DFT results

| compound | space group | method | result |
|---|---|---|---|
| BaFe(BO3)2 | P-1, triclinic | HSE06 | calculated smallest valence-to-conduction band separation at the same k-point 1.44 eV |
| K2CeMnO4 | P2/m, monoclinic | r2SCAN+U | bulk modulus 84 GPa |
| CuBSeS | I212121, orthorhombic | r2SCAN shifted to the HSE06 gap | index of refraction along a at a wavelength of 589 nm 2.92; n_b(589 nm) 2.99; refractive index n_c at 589 nm 2.95 |
| Tl3Cd2SnF9 | P-3m1 | r2SCAN shifted to the HSE06 gap | index of refraction at 589 nm for light polarized perpendicular to the c-axis 1.90; refractive index n_c at 589 nm 1.88 |
| Pb2NiUS5 | Cmc21, orthorhombic | r2SCAN | ω_p 0.86 eV; root-mean-square Fermi velocity 1.30 ×10⁵ m/s; ρλ 95.9 ×10⁻¹⁶ Ω m²; minimum plasma frequency 0.29 eV; largest principal value of ω_p 1.42 eV; ρλ product along the best axis 37.3 ×10⁻¹⁶ Ω m² |
| La8IrIn3 | P63mc, hexagonal | r2SCAN | 5d orbital population per La atom (occupied states) 2.2; La 5d-band center vs. E_F (occupied states) -1.58 eV; 4f orbital population per La atom (occupied states) 0.1; La 4f-band center vs. E_F (occupied states) -1.31 eV; 5d orbital population per Ir atom (occupied states) 7.8; Ir 5d-band center vs. E_F (occupied states) -2.91 eV |
| Sr6P2NCl3 | C2/m, monoclinic | r2SCAN+rVV10 | first-neighbor distance r(Sr–N) 2.66 Å; first-neighbor distance r(Sr–P) 2.95 Å; first-neighbor distance r(Sr–Cl) 3.09 Å |
| AgCuCdGeSe4 | I-4, tetragonal | r2SCAN+rVV10 | average electron effective mass 0.05 mₑ |
| CsH5I2O6F4 | P21/c, monoclinic | r2SCAN shifted to the HSE06 gap | n_b(589 nm) 1.67; refractive index at 589 nm at 20° to the c axis 1.68; refractive index for 589 nm light polarised at an angle of 19° to the a-axis 1.75 |
| Li2InBr3 | P-4m2, tetragonal | r2SCAN+rVV10 shifted to the HSE06 gap | index of refraction at 589 nm for light polarized perpendicular to the c-axis 2.09; refractive index n_c at 589 nm 2.06 |
| PrPd2Ga | Pnma, orthorhombic | r2SCAN | ω_p 3.00 eV; root-mean-square Fermi velocity 3.81 ×10⁵ m/s; ρλ 22.3 ×10⁻¹⁶ Ω m²; minimum plasma frequency 2.73 eV; largest principal value of ω_p 3.46 eV; ρλ product along the best axis 17.2 ×10⁻¹⁶ Ω m² |
| N2S4O2 | P-1 | HSE06 | calculated band gap E_g 2.87 eV |
| Cs2VBr2Cl4 | I4/mmm, tetragonal | r2SCAN+U+rVV10 | E_form -1.70 eV per atom |
| ZnFe2V3O11 | P-1 | r2SCAN+U | mean atomic volume 12.3 A^3/atom |
| Sr2CrPt4Ga3 | P-4m2, tetragonal | r2SCAN | ρλ figure of merit along the worst transport axis 33.3 ×10⁻¹⁶ Ω m² |
| Sb3Se4 | C2/m, monoclinic | r2SCAN+rVV10 | L* value 83; CIE a* -1; CIE 1976 b* coordinate -3; chroma (C*_ab) 3 |
| Zr2CuAs3 | P-4m2 | r2SCAN | imaginary part of the interband dielectric function at 0.5 eV 22; imaginary part of the interband dielectric function at 0.75 eV 26; imaginary part of the interband dielectric function at 1 eV 32; imaginary part of the interband dielectric function at 1.25 eV 23; imaginary part of the interband dielectric function at 1.5 eV 23; imaginary part of the interband dielectric function at 2 eV 18 |
| Mg5In2Ga2 | Cmce, orthorhombic | r2SCAN | abs(C_Q) for Ga 5.61 MHz; Ga NQR frequency ν_NQR (highest line) 2.84 MHz |
| C11H11NO2 | P21, monoclinic | HSE06 | calculated band gap E_g 4.80 eV |
| ordered PbSe0.25S0.75 | R-3m, rhombohedral | r2SCAN+rVV10 | average Bader charge of Pb 1.03 e; average Bader charge of Se -0.95 e; average Bader charge of S -1.06 e |
| Li4HP5O15 | P-1, triclinic | r2SCAN | shear modulus G 34.5 GPa; tensile modulus 85.0 GPa; Poisson's ratio 0.23; calculated density 2.71 g/cm³; bulk modulus B 45.0 GPa; universal anisotropic index 2.5 |
| CuHfZrS4 | Imma | r2SCAN | imaginary part of the interband dielectric function at 3 eV 5.3; imaginary part of the interband dielectric function at 5 eV 6.1 |
| Y2Zr3Si4 | P21/c, monoclinic | r2SCAN | bulk modulus 115 GPa |
| CsNaRuCl6 | C2, monoclinic | r2SCAN+rVV10 | a-axis hole mass m_h,a 3.5 mₑ; hole effective mass m_h* normal to the (001) plane 22 mₑ |